Formula, System, Theory, Remark, Result
a-SiO2 (4.1 OH/nm²), "reaction O-[C3H9Si]* + Mo(MeCp)(CO)2(NO) → O-Mo(CO)2(NO)* + [C3H9Si]MeCp (Mo(MeCp)(CO)2(NO) = dicarbonyl(methylcyclopentadienyl)(nitrosyl)molybdenum) at a full inhibitor layer of (dimethylamino)trimethylsilane (bound by SiMe3(NMe2) + H* → SiC3H9* + C2H7N; 2.8 per nm²), supercell area 1.45 nm², p_gas = 10 Pa", transition-state theory on HSE06-D3(BJ)//r2SCAN+rVV10, "not checked against measurements; from a constrained structure, not a true saddle; one patch of a glass that a learned potential made; the final products' energy is unknown; the slab has a lower form; with estimated vibrations", "log10 of the net rate per site in s⁻¹, ignoring competing reactions (150 °C) -46.9; log10 of the net rate per site in s⁻¹, ignoring competing reactions (250 °C) -38.1; log10 of the net rate per site in s⁻¹, ignoring competing reactions (350 °C) -32.2"
clean W(110) surface, "reaction C6H6N* + H2O → aniline + OH* at a full inhibitor layer of aniline (bound by aniline → C6H6N* + ½ H2; 2.7 per nm²), supercell area 1.48 nm², p_gas = 10 Pa", transition-state theory on r2SCAN+rVV10, this method missed its lab check on layers' densities and losses; the loss may only thin the layer, "log10 of the net rate per site in s⁻¹, ignoring competing reactions (150 °C) -13.6; log10 of the net rate per site in s⁻¹, ignoring competing reactions (250 °C) -9.6; log10 of the net rate per site in s⁻¹, ignoring competing reactions (350 °C) -6.9; log10 of the net rate per site in s⁻¹, ignoring competing reactions (450 °C) -5.0"
clean Cu(111) surface, "reaction HfCp2Me2 → C12H15Hf* + H* (by C-H scission; HfCp2Me2 = bis(cyclopentadienyl)dimethylhafnium), supercell area 0.88 nm², p_gas = 10 Pa", transition-state theory on r2SCAN+rVV10, this method missed its lab check on sticking probabilities; assumes that the H is carried off, "log10 of the net rate per site in s⁻¹, ignoring competing reactions (150 °C) -2.2; log10 of the net rate per site in s⁻¹, ignoring competing reactions (250 °C) -1.9; log10 of the net rate per site in s⁻¹, ignoring competing reactions (350 °C) -1.6; log10 of the net rate per site in s⁻¹, ignoring competing reactions (450 °C) -1.4"
clean Ru(0001) surface, "reaction Al(iBu)3 → Al(iBu)2* + iBu* (Al(iBu)3 = triisobutylaluminium) at a full inhibitor layer of (dimethylamino)trimethylsilane (bound by SiMe3(NMe2) → SiC5H14N* + ½ H2; 1.9 per nm²), less one molecule per cell,, supercell area 1.57 nm², p_gas = 10 Pa", transition-state theory on rev-vdW-DF2//r2SCAN+rVV10, "not checked against measurements; from a constrained structure, not a true saddle; with estimated vibrations", "log10 of the net rate per site in s⁻¹, ignoring competing reactions (150 °C) 4.3; log10 of the net rate per site in s⁻¹, ignoring competing reactions (250 °C) 4.1; log10 of the net rate per site in s⁻¹, ignoring competing reactions (350 °C) 3.8"
bare TiN(100), "reaction ZrCl4 → ZrCl3* + Cl* at a full inhibitor layer of aniline (bound by aniline → C6H6N* + ½ H2; 4.5 per nm²), 1.78 nm² cell, gas at 10 Pa", transition-state theory on rev-vdW-DF2//r2SCAN+rVV10, "not checked against measurements; from a constrained structure, not a true saddle; other bonds change too; the inhibitors move aside, over an unknown barrier; the product can fall back, so it assumes a further step that takes 1 s; the top may be a constrained point on the way into the layer; with estimated vibrations", "log10 of the net rate per site in s⁻¹, ignoring competing reactions (150 °C) -18.5; log10 of the net rate per site in s⁻¹, ignoring competing reactions (250 °C) -17.1; log10 of the net rate per site in s⁻¹, ignoring competing reactions (350 °C) -16.4"
amorphous HfO2 with 6.7 OH per nm², "reaction Hf(NEtMe)4 → HfC12H32N4(H)* (in which the surface's O-H bond parts, with what it took from the surface in brackets; Hf(NEtMe)4 = tetrakis(ethylmethylamido)hafnium) at a full inhibitor layer of (dimethylamino)trimethylsilane (bound by SiMe3(NMe2) + H* → SiC3H9* + C2H7N; 2.5 per nm²), 1.19 nm² cell, gas at 10 Pa", transition-state theory on optB88-vdW//r2SCAN+rVV10, "not checked against measurements; a product has no bond to the surface, and might desorb; an unconfirmed saddle; one patch of a glass that a learned potential made; the product can fall back, so it assumes a further step that takes 1 s; with estimated vibrations", "log10 of the net rate per site in s⁻¹, ignoring competing reactions (150 °C) -8.6; log10 of the net rate per site in s⁻¹, ignoring competing reactions (250 °C) -10.4; log10 of the net rate per site in s⁻¹, ignoring competing reactions (350 °C) -11.7"
a-Al2O3 (7.2 OH/nm²), "reaction C6H12BO3* + H* → C6H13BO3 at a full inhibitor layer of pinacolborane (bound by HBpin + H* → BC6H12O2* + H2; 2.7 per nm²), in-plane cell area 1.11 nm²", transition-state theory on ωB97M-V//r2SCAN+rVV10, r2SCAN+rVV10 missed its lab check on layers' densities and losses; one patch of a glass that a learned potential made; the slab has a lower form, "log10 of the net rate per site in s⁻¹, ignoring competing reactions (150 °C) 1.0; log10 of the net rate per site in s⁻¹, ignoring competing reactions (250 °C) 4.4; log10 of the net rate per site in s⁻¹, ignoring competing reactions (350 °C) 6.7; log10 of the net rate per site in s⁻¹, ignoring competing reactions (450 °C) 8.1"
H-passivated Si(110) with a single H bonded to every outermost Si atom, "reaction Si3H8 → SiH(SiH3)2* + H* (opening one of the surface's Si-Si bonds), supercell area 1.25 nm², p_gas = 10 Pa", transition-state theory on r2SCAN+rVV10, "this method missed its lab check on sticking probabilities; the product can fall back, so it assumes a further step that takes 1 s; with estimated vibrations", "log10 of the net rate per site in s⁻¹, ignoring competing reactions (150 °C) -26.1; log10 of the net rate per site in s⁻¹, ignoring competing reactions (250 °C) -21.3; log10 of the net rate per site in s⁻¹, ignoring competing reactions (350 °C) -19.3; log10 of the net rate per site in s⁻¹, ignoring competing reactions (450 °C) -18.4"
hydroxylated (0001) surface of hexagonal La2O3 with 10.0 OH groups per nm², "reaction HfCl4 → HfCl3* + Cl* at a full inhibitor layer of butanethiol (bound by BuSH + OH* → C4H9S* + H2O; 5.8 per nm²), less one molecule per cell,, supercell area 1.20 nm², p_gas = 10 Pa", transition-state theory on r2SCAN+rVV10, "not checked against measurements; from a constrained structure, not a true saddle; other bonds change too; the inhibitors move aside, over an unknown barrier; the product can fall back, so it assumes a further step that takes 1 s; the slab has a lower form; the surface has many forms, and lower ones may exist; the top may be a constrained point on the way into the layer; with estimated vibrations", "log10 of the net rate per site in s⁻¹, ignoring competing reactions (150 °C) -1.1; log10 of the net rate per site in s⁻¹, ignoring competing reactions (250 °C) -1.5; log10 of the net rate per site in s⁻¹, ignoring competing reactions (350 °C) -3.0"
"Si0.5Ge0.5(100)-(2×1), with one H on each dimer atom", "reaction Ge-H* + MoO2Cl2 → Ge-Cl* + MoHO2Cl, 1.22 nm² cell, gas at 10 Pa", transition-state theory on rev-vdW-DF2//r2SCAN+rVV10, this method missed its lab check on sticking probabilities; one random arrangement of the alloy, "log10 of the net rate per site in s⁻¹, ignoring competing reactions (150 °C) -5.8; log10 of the net rate per site in s⁻¹, ignoring competing reactions (250 °C) -4.8; log10 of the net rate per site in s⁻¹, ignoring competing reactions (350 °C) -4.1; log10 of the net rate per site in s⁻¹, ignoring competing reactions (450 °C) -3.5"
clean Mo(110) surface, "reaction MoO2Br2 → MoO2Br* + Br* at a full inhibitor layer of butanethiol (bound by BuSH → C4H9S* + ½ H2; 5.9 per nm²), supercell area 1.54 nm², p_gas = 10 Pa", transition-state theory on r2SCAN+rVV10, "not checked against measurements; from a constrained structure, not a true saddle; other bonds change too; the adsorbed precursor is ionized, so this holds only at about one per cell; the inhibitors move aside, over an unknown barrier; the top may be a constrained point on the way into the layer; with estimated vibrations", "log10 of the net rate per site in s⁻¹, ignoring competing reactions (250 °C) -12.0; log10 of the net rate per site in s⁻¹, ignoring competing reactions (400 °C) -9.5; log10 of the net rate per site in s⁻¹, ignoring competing reactions (550 °C) -8.0"
bare Rh(111), "reaction MoO2Cl2 → MoO2Cl* + Cl* at a full inhibitor layer of (dimethylamino)trimethylsilane (bound by SiMe3(NMe2) → SiC5H14N* + ½ H2; 2.0 per nm²), less one molecule per cell,, 0.99 nm² cell, gas at 10 Pa", transition-state theory on optB88-vdW//r2SCAN+rVV10, not checked against measurements; an upper limit; its electronic state is in doubt; r2SCAN+rVV10's magnetism here may be an artefact; with estimated vibrations, "log10 of the net rate per site in s⁻¹, ignoring competing reactions (250 °C) 4.2; log10 of the net rate per site in s⁻¹, ignoring competing reactions (400 °C) 4.1; log10 of the net rate per site in s⁻¹, ignoring competing reactions (550 °C) 2.3"